Simulation summary

Formula & Symmetry & Case & Method & Remark & Volume [Å³/atom] \\
\hline
cubic B$_4$N$_3$P & P$\bar{4}$3m, no. 215 & - & PBEsol & - & 7.3 \\
Co3Ni2Si10 & C2/m & -3% uniaxial strain along [100] & LDA & - & 12.1 \\
monoclinic Li$_2$YBiS$_4$ & C2/m, no. 12 & - & PBEsol & - & 20.2 \\
monoclinic NaAgH$_2$O$_2$ & Pm, no. 6 & - & PBE & - & 11.5 \\
RbFePBr & Cc & +2% uniaxial strain along [001] & PBEsol & doubtful & 26.6 \\
trigonal Ge$_2$VSbS$_5$ & P3m1, no. 156 & - & LDA & - & 18.9 \\
NiCu7 & Fm-3m & +2% biaxial strain in the (001) plane & EAM (force field) & - & 11.9 \\
PbHgSe2 & P3m1 & - & RPBE & - & 37.5 \\